Calculated properties

Within MACE-MPA-0 (machine-learned potential), PtIr2Cu3 (P-6m2) (+0.75% biaxial strain in the (0001) plane) is found to have an energy relative to the unstrained cell of 2.189 meV/atom and a mean in-plane stress, positive in tension of 3.384 GPa. Hf2SnBi3 (P-4m2) was studied in HSE03, where its density of states within about 0.4 eV of the Fermi level equals 0.366 states/eV per atom. Within CHGNet 0.3.0 (machine-learned potential), tetragonal TaMo₄ (I4/m, tetragonal) ((001)-plane biaxial strain: +3.6%) is found to have a volume of 16.6 Å³/atom. Within PBEsol, monoclinic MgZnCd₅Te₇ (Cm, monoclinic) (under 4 GPa pressure) is found to have a volume of 30.5 Å³/atom.